Formula	System	Functional	Remark	Minimum Ru–Al bond length [Å]	Maximum bond distance r_max(Ru–Al) [Å]	Shortest Ru–Ru bond [Å]	Longest Ru–Ru bond length [Å]	Ru–C bond length to the adsorbate [Å]	Ru–S bond length to the adsorbate [Å]
bare RuAl(110)	surface Ru atom (bonded to 6 Al and 4 Ru, and to C and S of the adsorbate; 0.2 Å above the adsorbate-free surface's top heavy atom) beside reacted thiophene (rearranged), coverage 1.00 per nm²	r²SCAN+rVV10	other products may be lower	2.63	2.75	2.89	3.14	2.12	2.33